{"compound": "perovskite (SrTiO3)_4 containing 1 substitutional Hf at Ti positions", "system": "(001) epitaxial film at a biaxial misfit strain of 0%, P1 phase, pseudocubic axes chosen so that a ≤ b", "method": "PBEsol", "remark": "not checked against measurements; for one orientation of the dopants; the cell is polar, so this may be a frozen ferroelectric's response; omits the quantum motion that keeps real SrTiO3 non-polar; includes local shifts around the defects", "ionic polarization from formal charges [μC/cm²]": 15.1}
{"compound": "Al/F co-substituted rutile TiO2 (1 Ti-site Al and 1 O-site F per 8 f.u.)", "system": "lowest-energy config. found, (001) film, ε_biaxial = +2%, SG Cm, ideal rutile axes a ≤ b", "method": "LDA", "remark": "not checked against measurements; the cell is polar, so this may be a frozen ferroelectric's response; undoped rutile TiO2 comes out much too soft; includes local shifts around the defects", "ionic polarization from formal charges [μC/cm²]": 10.1}
{"compound": "perovskite (CaTiO3)_8 containing 3 substitutional Zr at Ti positions", "system": "space group P1, single quasi-random configuration, relaxed stress-free cell, referred to pseudocubic axes a ≤ b ≤ c", "method": "r²SCAN+rVV10", "remark": "not checked against measurements; the cell is polar, so this may be a frozen ferroelectric's response; includes local shifts around the defects", "ionic polarization from formal charges [μC/cm²]": 6.3}
{"compound": "anatase TiO2 with 1 Ce for Ti in 8 formula units", "system": "stress-free, space group Cmm2, the ideal anatase cell's axes a ≤ b", "method": "LDA", "remark": "not checked against measurements; functionals give different space groups; the cell is polar, so this may be a frozen ferroelectric's response; includes local shifts around the defects", "ionic polarization from formal charges [μC/cm²]": 8.2}
{"compound": "Ruddlesden-Popper phase Sr3Ti2O7", "system": "(001) film clamped to the lattice of SrMoO3, space group Cmc21, the ideal Ruddlesden-Popper cell's axes a ≤ b", "method": "LDA", "remark": "not checked against measurements; functionals give different space groups; the cell is polar, so this may be a frozen ferroelectric's response", "ionic polarization from formal charges [μC/cm²]": 9.9}
{"compound": "rutile TiO2 with 1 La for Ti and 1 Ta for Ti in 16 formula units", "system": "lowest arrangement found, stress-free, space group P1, the ideal rutile cell's axes a ≤ b", "method": "r²SCAN+rVV10", "remark": "not checked against measurements; the rutile cell is partly reconstructed; the rutile cell can't hold a distortion that may lower it; the cell is polar, so this may be a frozen ferroelectric's response; undoped rutile TiO2 comes out much too soft; includes local shifts around the defects", "ionic polarization from formal charges [μC/cm²]": 18.3}
{"compound": "rutile-structured TiO2 with 2 scandium substituted for titanium and 1 missing oxygen atom per 8 formula units", "system": "coherent (110) epitaxy on SnO2, most stable of the configurations tested, Cm, axes in the ideal rutile setting with a ≤ b", "method": "PBEsol", "remark": "not checked against measurements; for one orientation of the dopants; the cell is polar, so this may be a frozen ferroelectric's response; undoped rutile TiO2 comes out much too soft; includes local shifts around the defects", "ionic polarization from formal charges [μC/cm²]": 2.1}
{"compound": "TiO2:Hf (rutile, 1 Hf_Ti in 8 f.u.)", "system": "pseudomorphic (110) film on IrO2, Cm symmetry, referred to the ideal rutile axes with a ≤ b", "method": "LDA", "remark": "not checked against measurements; functionals give different space groups; for one orientation of the dopants; the cell is polar, so this may be a frozen ferroelectric's response; undoped rutile TiO2 comes out much too soft; includes local shifts around the defects", "ionic polarization from formal charges [μC/cm²]": 25.9}
{"compound": "perovskite (CaTiO3)_8 containing 3 substitutional Sn at Ti positions", "system": "space group P1, single quasi-random configuration, relaxed stress-free cell, referred to pseudocubic axes a ≤ b ≤ c", "method": "r²SCAN+rVV10", "remark": "not checked against measurements; the cell is polar, so this may be a frozen ferroelectric's response; includes local shifts around the defects", "ionic polarization from formal charges [μC/cm²]": 4.8}
{"compound": "Y/Al co-doped SrTiO3 perovskite (3 Y replacing Sr and 3 Al replacing Ti per 8 f.u.)", "system": "space group P1, single quasi-random configuration, relaxed stress-free cell, referred to pseudocubic axes a ≤ b ≤ c", "method": "PBEsol", "remark": "not checked against measurements; the cell is polar, so this may be a frozen ferroelectric's response; omits the quantum motion that keeps real SrTiO3 non-polar; includes local shifts around the defects", "ionic polarization from formal charges [μC/cm²]": 9.5}
{"compound": "(100)-oriented TiO2/HfO2 superlattice in the rutile structure", "system": "3/1 cation-layer stacking, stress-free, P2 symmetry, ideal rutile axes", "method": "r²SCAN+rVV10", "remark": "not checked against measurements; the cell is polar, so this may be a frozen ferroelectric's response; undoped rutile TiO2 comes out much too soft", "ionic polarization from formal charges [μC/cm²]": 16.6}
{"compound": "anatase TiO2 with scandium replacing 3 of the titanium atoms and 1 scandium interstitial in every 16 formula units", "system": "lowest in energy of the arrangements tried, cell shape and volume relaxed, space group P1, parent anatase cell axes with a ≤ b", "method": "r²SCAN+rVV10", "remark": "not checked against measurements; the cell is polar, so this may be a frozen ferroelectric's response; includes local shifts around the defects", "ionic polarization from formal charges [μC/cm²]": 5.4}
{"compound": "(Y, Ta) co-doped anatase TiO2 (1 Y_Ti + 1 Ta_Ti in 16 f.u.)", "system": "lowest in energy of the arrangements tried, cell shape and volume relaxed, space group P1, parent anatase cell axes with a ≤ b", "method": "r²SCAN+rVV10", "remark": "not checked against measurements; the cell is polar, so this may be a frozen ferroelectric's response; includes local shifts around the defects", "ionic polarization from formal charges [μC/cm²]": 2.3}
{"compound": "rutile-structured TiO2 with 2 aluminum substituted for titanium and 1 missing oxygen atom per 16 formula units", "system": "lowest arrangement found, (001) film at 0% biaxial strain, space group Fmm2, the ideal rutile cell's axes a ≤ b", "method": "LDA", "remark": "not checked against measurements; functionals disagree on whether it's polar; the cell is polar, so this may be a frozen ferroelectric's response; undoped rutile TiO2 comes out much too soft; includes local shifts around the defects", "ionic polarization from formal charges [μC/cm²]": 7.9}
{"compound": "SrTiO3–BaZrO3 perovskite superlattice with (111) orientation", "system": "alternating layers 3 and 1 cation planes thick, no external stress, P1 structure, pseudocubic setting with a ≤ b ≤ c", "method": "PBEsol", "remark": "not checked against measurements; functionals disagree on how polar it is; the cell is polar, so this may be a frozen ferroelectric's response; its symmetry isn't settled; omits the quantum motion that keeps real SrTiO3 non-polar", "ionic polarization from formal charges [μC/cm²]": 9.1}
{"compound": "rutile TiO2 with 1 In for Ti and 1 Sb for Ti in 8 formula units", "system": "lowest arrangement found, stress-free, space group Cm, the ideal rutile cell's axes a ≤ b", "method": "PBEsol", "remark": "not checked against measurements; the cell is polar, so this may be a frozen ferroelectric's response; undoped rutile TiO2 comes out much too soft; includes local shifts around the defects", "ionic polarization from formal charges [μC/cm²]": 15.3}
{"compound": "perovskite SrTiO3 with 2 Y for Sr and 1 Sr vacancy in 4 formula units", "system": "lowest arrangement found, stress-free, space group Pm, pseudocubic axes a ≤ b ≤ c", "method": "LDA", "remark": "not checked against measurements; the cell is polar, so this may be a frozen ferroelectric's response; omits the quantum motion that keeps real SrTiO3 non-polar; includes local shifts around the defects", "ionic polarization from formal charges [μC/cm²]": 30.1}
{"compound": "rutile-structured TiO2 with 2 yttrium substituted for titanium and 1 missing oxygen atom per 8 formula units", "system": "coherent (110) epitaxy on RuO2, most stable of the configurations tested, Cm, axes in the ideal rutile setting with a ≤ b", "method": "LDA", "remark": "not checked against measurements; the rutile cell is partly reconstructed; for one orientation of the dopants; the cell is polar, so this may be a frozen ferroelectric's response; undoped rutile TiO2 comes out much too soft; includes local shifts around the defects", "ionic polarization from formal charges [μC/cm²]": 1.7}
{"compound": "rutile-type TiO2 with 1 Al and 1 Ta substituted on the Ti sublattice per 8-formula-unit cell", "system": "coherent (110) epitaxy on RuO2, most stable of the configurations tested, Cm, axes in the ideal rutile setting with a ≤ b", "method": "r²SCAN+rVV10", "remark": "not checked against measurements; for one orientation of the dopants; the cell is polar, so this may be a frozen ferroelectric's response; undoped rutile TiO2 comes out much too soft; includes local shifts around the defects", "ionic polarization from formal charges [μC/cm²]": 14.3}
{"compound": "perovskite (SrTiO3)_4 containing 1 substitutional Cd at Sr positions", "system": "stress-free, space group P1, pseudocubic axes a ≤ b ≤ c", "method": "PBEsol", "remark": "not checked against measurements; functionals disagree on how polar it is; the cell is polar, so this may be a frozen ferroelectric's response; omits the quantum motion that keeps real SrTiO3 non-polar; includes local shifts around the defects", "ionic polarization from formal charges [μC/cm²]": 11.8}
{"compound": "anatase TiO2:Sc (2 Sc replacing Ti, 1 O vacancy, 12-formula-unit cell)", "system": "lowest in energy of the arrangements tried, cell shape and volume relaxed, space group P1, parent anatase cell axes with a ≤ b", "method": "r²SCAN+rVV10", "remark": "not checked against measurements; the cell is polar, so this may be a frozen ferroelectric's response; includes local shifts around the defects", "ionic polarization from formal charges [μC/cm²]": 4.1}
{"compound": "perovskite-phase SrTiO3", "system": "(110) film coherently strained to SrMoO3, space group P1, pseudocubic axes with a ≤ b", "method": "PBEsol", "remark": "not checked against measurements; the cell is polar, so this may be a frozen ferroelectric's response; omits the quantum motion that keeps real SrTiO3 non-polar", "ionic polarization from formal charges [μC/cm²]": 20.8}
{"compound": "rutile-structured TiO2 with 2 aluminum substituted for titanium and 1 missing oxygen atom per 16 formula units", "system": "coherent (110) epitaxy on IrO2, most stable of the configurations tested, Cm, axes in the ideal rutile setting with a ≤ b", "method": "r²SCAN+rVV10", "remark": "not checked against measurements; the rutile cell can't hold a distortion that may lower it; for one orientation of the dopants; the cell is polar, so this may be a frozen ferroelectric's response; undoped rutile TiO2 comes out much too soft; includes local shifts around the defects", "ionic polarization from formal charges [μC/cm²]": 27.7}
{"compound": "perovskite SrTiO3", "system": "(110) film clamped to the lattice of LaNiO3, space group Imma, pseudocubic axes a ≤ b", "method": "LDA", "remark": "not checked against measurements; functionals disagree on whether it's polar; omits the quantum motion that keeps real SrTiO3 non-polar", "ionic polarization from formal charges [μC/cm²]": 0.0}
{"compound": "perovskite-phase BaTiO3", "system": "epitaxial (001) film, -2% in-plane biaxial strain, P4mm symmetry, axes a_pc ≤ b_pc", "method": "r²SCAN+rVV10", "remark": "not checked against measurements; the cell is polar, so this may be a frozen ferroelectric's response", "ionic polarization from formal charges [μC/cm²]": 25.6}
{"compound": "rutile-type TiO2 with 1 La and 1 Sb substituted on the Ti sublattice per 8-formula-unit cell", "system": "lowest-energy arrangement identified, zero stress, space group C2, ideal rutile cell setting with a ≤ b", "method": "PBEsol", "remark": "not checked against measurements; the rutile cell is partly reconstructed; functionals give different forms of the rutile cell; the cell is polar, so this may be a frozen ferroelectric's response; undoped rutile TiO2 comes out much too soft; includes local shifts around the defects", "ionic polarization from formal charges [μC/cm²]": 6.1}
{"compound": "rutile-type TiO2 with 2 In and 2 Sb substituted on the Ti sublattice per 8-formula-unit cell", "system": "lowest-energy config. found, stress = 0, SG C2/m, ideal rutile axes a ≤ b", "method": "r²SCAN+rVV10", "remark": "not checked against measurements; functionals disagree on whether it's polar; undoped rutile TiO2 comes out much too soft; includes local shifts around the defects", "ionic polarization from formal charges [μC/cm²]": 0.0}
{"compound": "perovskite SrTiO3:Bi,Li (1 Bi_Sr + 1 Li_Sr per 4 f.u.)", "system": "cell relaxed to zero stress, most favorable configuration found, in space group Pm, pseudocubic coordinate system with a ≤ b ≤ c", "method": "r²SCAN+rVV10", "remark": "not checked against measurements; the cell is polar, so this may be a frozen ferroelectric's response; omits the quantum motion that keeps real SrTiO3 non-polar; includes local shifts around the defects", "ionic polarization from formal charges [μC/cm²]": 47.0}
{"compound": "perovskite (SrTiO3)_4 containing 1 substitutional Ba at Sr positions", "system": "(001) film clamped to the lattice of LaNiO3, space group Cmm2, pseudocubic axes a ≤ b", "method": "r²SCAN+rVV10", "remark": "not checked against measurements; for one orientation of the dopants; the cell is polar, so this may be a frozen ferroelectric's response; omits the quantum motion that keeps real SrTiO3 non-polar; includes local shifts around the defects", "ionic polarization from formal charges [μC/cm²]": 27.4}
{"compound": "rutile-type TiO2", "system": "(100) film strained 25% of the way to the lattice of IrO2, space group P42nm, the ideal rutile cell's axes", "method": "PBEsol", "remark": "not checked against measurements; functionals disagree on whether it's polar; the cell is polar, so this may be a frozen ferroelectric's response; undoped rutile TiO2 comes out much too soft", "ionic polarization from formal charges [μC/cm²]": 18.6}
{"compound": "perovskite (SrTiO3)_8 containing 6 substitutional Ba at Sr positions", "system": "one fully relaxed SQS supercell, Cm symmetry, a_pc ≤ b_pc ≤ c_pc", "method": "LDA", "remark": "not checked against measurements; the cell is polar, so this may be a frozen ferroelectric's response; omits the quantum motion that keeps real SrTiO3 non-polar; includes local shifts around the defects", "ionic polarization from formal charges [μC/cm²]": 15.2}
{"compound": "perovskite (SrTiO3)_8 containing 4 substitutional Sn at Ti positions", "system": "space group P1, single quasi-random configuration, relaxed stress-free cell, referred to pseudocubic axes a ≤ b ≤ c", "method": "LDA", "remark": "not checked against measurements; the cell is polar, so this may be a frozen ferroelectric's response; omits the quantum motion that keeps real SrTiO3 non-polar; includes local shifts around the defects", "ionic polarization from formal charges [μC/cm²]": 4.9}